Calculated properties

Compound, Case, Method, Remark, Result
amorphous Ta2O5 surface bearing 4.7 OH groups per nm², "reaction O-[C3H9Si]* + MoCl5 → O-MoCl4* + [C3H9Si]Cl at a full inhibitor layer of (dimethylamino)trimethylsilane (bound by SiMe3(NMe2) + H* → SiC3H9* + C2H7N; 3.9 per nm²), 1.27 nm² cell", rev-vdW-DF2//r²SCAN+rVV10, not checked against measurements; a higher saddle may lie on the way; an unconfirmed saddle; one patch of a glass that a learned potential made; other bonds change too; the slab has a lower form, transition-state energy (relative to the separated reactants) 2.44 eV; activation barrier (from the adsorbed state) 2.93 eV
clean TiN(100), "reaction RuO4 → RuO3* + O* at a full inhibitor layer of butanal (bound by butanal → C4H7O* + ½ H2; 5.6 per nm²), 1.78 nm² cell", optB88-vdW//r²SCAN+rVV10, "not checked against measurements; a higher saddle may lie on the way; from a constrained structure, not a true saddle; its electronic state is in doubt; the inhibitors move aside, over an unknown barrier; the top may be a constrained point on the way into the layer", "transition-state energy (relative to the separated reactants) -0.24 eV; shift of the transition-state energy by the inhibitor (inhibited less uninhibited surface, each at its best site) 5.83 eV"
"dried a-SiO2 with strained, exposed Si sites and 1.4 free OH/nm²", "reaction HfCl4 → HfCl3* + Cl* at a full inhibitor layer of aniline (bound by aniline → C6H6N* + H*; 1.4 per nm²), less one molecule per cell,, 1.45 nm² cell", HSE06-D3(BJ)//r²SCAN+rVV10, not checked against measurements; one patch of a glass that a learned potential made; the slab has a lower form, "transition-state energy (relative to the separated reactants) -0.98 eV; activation barrier (from the adsorbed state) 0.53 eV; shift of the transition-state energy by the inhibitor (inhibited less uninhibited surface, each at its best site) 0.11 eV; reaction energy (from the separated reactants to the adsorbed products) -3.56 eV"
a-Si3N4 with 4.3 NH2/nm² and 4.3 NH/nm², "reaction [C11H19O2]* + Ru(tmm)(CO)3 → [C11H19O2]Ru(tmm)(CO)2* + CO (Ru(tmm)(CO)3 = tricarbonyl(trimethylenemethane)ruthenium) at a full inhibitor layer of 2,2,6,6-tetramethyl-3,5-heptanedione (enol) (bound by Hthd + NH2* → C11H19O2* + NH3; 1.7 per nm²), 1.16 nm² cell", rev-vdW-DF2//r²SCAN+rVV10, not checked against measurements; an unconfirmed saddle; its edge-sharing tetrahedra may be unusually reactive; one patch of a glass that a learned potential made; the slab has a lower form, transition-state energy (relative to the separated reactants) 2.13 eV; activation barrier (from the adsorbed state) 2.58 eV
amorphous HfO2 surface bearing 6.7 OH groups per nm², "reaction O-H* + HfCpCl3 → O-HfCl3* + CpH (HfCpCl3 = trichloro(cyclopentadienyl)hafnium) at a full inhibitor layer of (dimethylamino)trimethylsilane (bound by SiMe3(NMe2) + H* → SiC3H9* + C2H7N; 2.5 per nm²), less one molecule per cell,, 1.19 nm² cell", ωB97M-V//r²SCAN+rVV10, not checked against measurements; one patch of a glass that a learned potential made, "transition-state energy (relative to the separated reactants) -0.01 eV; activation barrier (from the adsorbed state) 1.53 eV; shift of the transition-state energy by the inhibitor (inhibited less uninhibited surface, each at its best site) 1.13 eV; reaction energy (from the separated reactants to the adsorbed products) -0.58 eV; reaction energy (from the separated reactants to the separated products) -0.36 eV"
clean W(110), "reaction Hf(MeCp)2Me(OMe) → Hf(MeCp)2(OMe)* + Me* (Hf(MeCp)2Me(OMe) = methoxo(methyl)bis(methylcyclopentadienyl)hafnium) at a full inhibitor layer of trimethoxy(propyl)silane (bound by Si(nPr)(OMe)3 → SiC5H13O2* + CH2O* + ½ H2; 2.0 per nm²), less one molecule per cell,, 1.48 nm² cell", optB88-vdW//r²SCAN+rVV10, "not checked against measurements; from a constrained structure, not a true saddle; the reference layer relaxed to a lower form", "transition-state energy (relative to the separated reactants) -1.06 eV; activation barrier (from the adsorbed state) 0.56 eV; shift of the transition-state energy by the inhibitor (inhibited less uninhibited surface, each at its best site) 1.35 eV"
silicon-rich hydrogenated amorphous silicon nitride (SiN:H) with 13% H (modelled as Si52N56H16), "reaction Si-Si + HF → Si-F + H-Si of one molecule with one Si-Si bond, at one 2.56 Å bond picked for a low transition state, with the attacked Si bonded to 1 H, 2 N and 1 Si, and the leaving Si to 1 N and 3 Si at angles of 89°, 118° and 126° to the bond", rev-vdW-DF2 on r²SCAN+rVV10 geometries, "barely checked against measurements; the glass is a bond-switching model; other bonds change too; probably about 0.2 eV too low, to judge by coupled cluster on molecules; the highest of 4 saddles; a higher saddle may lie on the way", transition-state energy (relative to the free gas and the empty glass) 0.34 eV; activation barrier (from the molecule's lowest state beside the bond) 1.01 eV
clean Mo(110), "reaction [C6H12BO2]* + MoCl5 → Cl* + [C6H12BO2]MoCl4* at a full inhibitor layer of pinacolborane (bound by HBpin → BC6H12O2* + ½ H2; 2.6 per nm²), 1.54 nm² cell", optB88-vdW//r²SCAN+rVV10, "not checked against measurements; from a constrained structure, not a true saddle", transition-state energy (relative to the separated reactants) 1.72 eV
amorphous Al2O3 surface bearing 7.2 OH groups per nm², "reaction [C5H9O2]* + MoO2Cl2 → Cl* + [C5H9O2]MoO2Cl at a full inhibitor layer of pivalic acid (bound by tBuCOOH + OH* → C5H9O2* + H2O; 3.6 per nm²), less one molecule per cell,, 1.11 nm² cell", ωB97M-V//r²SCAN+rVV10, "not checked against measurements; from a constrained structure, not a true saddle; one patch of a glass that a learned potential made; the products lie above the transition state; the slab has a lower form", transition-state energy (relative to the separated reactants) 0.71 eV
clean Ru(0001), "reaction Ru(tmm)(CO)3 → Ru(tmm)(CO)3* (between the inhibitors; Ru(tmm)(CO)3 = tricarbonyl(trimethylenemethane)ruthenium) at a full inhibitor layer of trimethylamine (bound by NMe3 → C3H8N* + ½ H2; 3.2 per nm²), less one molecule per cell,, 1.57 nm² cell", rev-vdW-DF2//r²SCAN+rVV10, not checked against measurements; the top may be a constrained point on the way into the layer, transition-state energy (relative to the separated reactants) -0.22 eV; activation barrier (from the adsorbed state) 0.44 eV
bare Co(0001), "reaction [C2H3O2]* + Ru(tmm)(CO)3 → [C2H3O2]Ru(tmm)(CO)2* + CO (Ru(tmm)(CO)3 = tricarbonyl(trimethylenemethane)ruthenium) at a full inhibitor layer of acetic acid (bound by AcOH → C2H3O2* + ½ H2; 6.8 per nm²), 1.47 nm² cell", r²SCAN+rVV10, "not checked against measurements; from a constrained structure, not a true saddle", transition-state energy (relative to the separated reactants) 1.70 eV; activation barrier (from the adsorbed state) 2.03 eV
"SiBCN (amorphous, 8 at% H, model formula Si28B24N54C8H10)", "reaction B-N + HF → B-F + H-N of one molecule with one B-N bond, at one 1.46 Å bond picked as typical, with the attacked B bonded to 3 N, and the leaving N to 1 B and 2 Si at angles of 81° and 83° to the bond", r²SCAN on r²SCAN+rVV10 geometries, "barely checked against measurements; the glass is a bond-switching model; this glass's gap and easiest reactions may be those of defects; probably about 0.2 eV too low, to judge by coupled cluster on molecules; the highest of 2 saddles; a higher saddle may lie on the way", transition-state energy (relative to the free gas and the empty glass) 0.97 eV